Calculations on a Cl atom (bonded to 3 Ir of the surface) of reacted HCl (split into Cl (on Ir) and H (on Ir)) on pristine iridium (111) substrate (adsorbed at an areal density of 0.98/nm²) with r²SCAN+rVV10 (remark: other products may be lower) yield a Cl(adsorbate)-Ir(surface) bond distance of 2.48 angstrom and a vertical distance above the highest heavy atom of the adsorbate-free surface of 1.9 angstrom.